## tetragonal Ba₂O₄Ta in No. 139, at a pressure of 6 GPa
BLYP results
density of states within about 0.2 eV of the Fermi level: 0.365 states/eV per atom

## orthorhombic B₂NiY in No. 38
PBEsol results
density of states within about 0.2 eV of the Fermi level: 0.670 states/eV per atom
mean Fermi velocity: 2.590 10⁵ m/s
shear modulus (Hill average): 63.13 GPa
Young's modulus (Hill average): 164.3 GPa
Poisson's ratio (Hill average): 0.301
longitudinal speed of sound in a polycrystal: 6.481 km/s

## trigonal Co₂LaPb₂Zr in No. 164
HSEsol results
density of states within about 0.2 eV of the Fermi level: 0.504 states/eV per atom

## Ti3Ir2CuGa2Al in Amm2
r2SCAN results
density of states within about 0.2 eV of the Fermi level: 0.395 states/eV per atom

## cubic AgAl in No. 198
r2SCAN results
density of states within about 0.2 eV of the Fermi level: 0.203 states/eV per atom

## orthorhombic Al₄IrNi₂Rh in No. 25
r2SCAN results
density of states within about 0.2 eV of the Fermi level: 0.396 states/eV per atom

## tetragonal B₂CoLaRu in No. 119
HSE06 results
density of states within about 0.2 eV of the Fermi level: 0.141 states/eV per atom
shear modulus (Hill average): 69.37 GPa
Young's modulus (Hill average): 176.7 GPa
elastic constant C11: 312.7 GPa
elastic constant C12: 78.13 GPa
elastic constant C13: 55.48 GPa

## CaLaCuGa in F-43m
mBEEF results
density of states within about 0.2 eV of the Fermi level: 0.660 states/eV per atom
mean Fermi velocity: 4.490 10⁵ m/s

## Ga2NAs in P3m1, +0.5% biaxial strain in the (0001) plane
HSE06 results
density of states within about 0.2 eV of the Fermi level: 0.092 states/eV per atom
energy relative to the unstrained cell: 0.528 meV/atom
mean in-plane stress, positive in tension: 1.035 GPa

## hexagonal Au₂Nb in No. 191, at a pressure of 12 GPa
vdW-DF-cx results
density of states within about 0.2 eV of the Fermi level: 0.297 states/eV per atom
mean Fermi velocity: 6.557 10⁵ m/s

## monoclinic Ga₂In₂NSb₃ in No. 8, at a pressure of 3 GPa
r2SCAN results
density of states within about 0.2 eV of the Fermi level: 0.084 states/eV per atom

## tetragonal PbVZr in No. 139
r2SCAN results
density of states within about 0.2 eV of the Fermi level: 0.623 states/eV per atom

## tetragonal CSn₅ in No. 119
r2SCAN results
density of states within about 0.2 eV of the Fermi level: 0.313 states/eV per atom

## trigonal In₂Te in No. 164
r2SCAN-L results
density of states within about 0.2 eV of the Fermi level: 0.269 states/eV per atom

## hafnium indium carbide MAX phase, at a pressure of 8 GPa
HSE06 results
density of states within about 0.2 eV of the Fermi level: 0.197 states/eV per atom

## tetragonal MgN₂Ta in No. 123
PBEsol results
density of states within about 0.2 eV of the Fermi level: 0.178 states/eV per atom
mean Fermi velocity: 9.511 10⁵ m/s
Drude plasma energy (mean over directions): 6.823 eV
Drude plasma energy (in the basal plane): 6.956 eV
Drude plasma energy (along c): 6.549 eV
resistivity times mean free path, ρλ (mean over directions): 10.78 10⁻¹⁶ Ω m²

## cubic IrPd₃ in No. 221
WC results
density of states within about 0.2 eV of the Fermi level: 1.463 states/eV per atom
mean Fermi velocity: 3.513 10⁵ m/s

## rhombohedral S₂Sc₃ in No. 166, +2.25% [112̄0]/[0001] shear strain
HSE06 results
density of states within about 0.2 eV of the Fermi level: 0.571 states/eV per atom
energy relative to the unstrained cell: 1.855 meV/atom
shear stress: 1.354 GPa

## WNiIrRh in I-4m2
r2SCAN results
density of states within about 0.2 eV of the Fermi level: 0.855 states/eV per atom
mean Fermi velocity: 3.407 10⁵ m/s

## tetragonal AuRh₅ in No. 123, with the lattice vectors of Pt₅Au
optB88-vdW results
density of states within about 0.2 eV of the Fermi level: 1.722 states/eV per atom

## trigonal CrLi₂O₂ in No. 164
PBEsol+U results
remark: not the ground state
density of states within about 0.2 eV of the Fermi level: 0.091 states/eV per atom
spin polarisation near the Fermi level: 2.12 %
largest spin moment on one atom: 2.942 μB

## Hf2CS MAX phase in P63/mmc
r2SCAN+SOC results
density of states within about 0.2 eV of the Fermi level: 0.176 states/eV per atom

## MoMn2Al in Fm-3m, -1.5% biaxial strain in the (001) plane
LAK results
remark: doubtful
density of states within about 0.2 eV of the Fermi level: 0.421 states/eV per atom
mean Fermi velocity: 3.405 10⁵ m/s
spin polarisation near the Fermi level: -26.00 %
largest spin moment on one atom: 3.651 μB
energy relative to the unstrained cell: 2.976 meV/atom
mean in-plane stress, positive in tension: -2.093 GPa

## cubic MnPb in No. 198
PBEsol+SOC results
density of states within about 0.2 eV of the Fermi level: 0.948 states/eV per atom
largest spin moment on one atom: 3.750 μB
largest orbital moment on one atom, in size: 0.051 μB

## trigonal HfTe₆Ti₂ in No. 162, (0001) in-plane biaxial strain of -3%
rVV10 results
density of states within about 0.2 eV of the Fermi level: 0.512 states/eV per atom
mean in-plane stress, positive in tension: -2.499 GPa

## trigonal Se₂Te₂TiZr in No. 156, uniaxially strained by +1% along [112̄0], zero transverse strain
LDA results
density of states within about 0.2 eV of the Fermi level: 0.349 states/eV per atom

## rhombohedral In₅N₄P in No. 160, at a pressure of 20 GPa
LDA results
density of states within about 0.2 eV of the Fermi level: 0.061 states/eV per atom

## rhombohedral vanadium diselenide in No. 166
rVV10 results
density of states within about 0.2 eV of the Fermi level: 0.518 states/eV per atom
mean Fermi velocity: 3.002 10⁵ m/s
spin polarisation near the Fermi level: 2.16 %
largest spin moment on one atom: 0.807 μB

## cubic Mo₂Ti in No. 227
vdW-DF3-opt1 results
density of states within about 0.2 eV of the Fermi level: 0.592 states/eV per atom

## TiFe2Pb in Fm-3m
BEEF-vdW results
density of states within about 0.2 eV of the Fermi level: 0.407 states/eV per atom
mean Fermi velocity: 1.397 10⁵ m/s
shear modulus (Hill average): 84.12 GPa
Young's modulus (Hill average): 215.4 GPa
elastic constant C11: 272.4 GPa
elastic constant C12: 109.2 GPa

## trigonal AlPd₄ZnZr₂ in No. 164
r2SCAN results
density of states within about 0.2 eV of the Fermi level: 0.616 states/eV per atom

## hexagonal FeMn₅ in No. 189, +1.12% [112̄0]/[11̄00] shear strain
LAK results
density of states within about 0.2 eV of the Fermi level: 1.177 states/eV per atom